Q: What does DFT (r2SCAN) give for Gd2Co2I [P-6m2]?
A: The density is 7.79 g/cm³, the energy above competing phases is -31 meV/atom, the cohesive energy is 4.33 eV/atom and the states at Fermi level is 1.00 per eV per atom.

Task: estimate the HSE (25% exact exchange, 33% in cubic BN) defect energies in mass action result for Be-doped BP (10^17.4 cm⁻³) grown at 1100 °C with an anion share of 1 (remark: in holes, at the solubility limit).
Answer: log10 of the doping limit per cm³ 17.77